{"compound": "YZr4N4", "space_group": "I4/m", "method": "r2SCAN", "volume [Å³/atom]": 14.0}
{"compound": "CaFePN", "space_group": "P4/nmm", "system": "Zr substituting for Ca, 1 in 8", "method": "PBEsol", "electronic density of states near the Fermi level (within about 0.4 eV) [states/eV per atom]": 0.446}
{"compound": "TaWIr6", "space_group": "P4/mmm", "system": "neutral Ir-on-Ta antisite defect (Ir(Ta)), 32-site supercell", "method": "PBEsol", "electronic density of states near the Fermi level (within about 0.4 eV) [states/eV per atom]": 0.572}
{"compound": "δ-Sb2Te", "system": "Co at the Sb position (Co(Sb)) (site 3 of 3), 1 out of 24", "method": "LDA", "electronic density of states near the Fermi level (within about 0.4 eV) [states/eV per atom]": 0.349}